Simulation summary

We ran r2SCAN on an O atom (bonded to 2 In and 1 Zn; 3.17 Å from the defect) at interstitial H (charge -1; as H on metal; nearest metals Ga at 1.6 Å, Zn at 2.4 Å, Zn at 2.4 Å, Zn at 2.8 Å and In at 3.0 Å) in low-density amorphous InGaZnO4 (5.24 g/cm³) (remark: such values missed their lab check; a learned potential made the glass; usually not the lowest form at this charge) and found that its ¹⁷O quadrupolar coupling constant C_Q is 4.39 MHz and its asymmetry η_Q of the quadrupole coupling tensor is 0.62.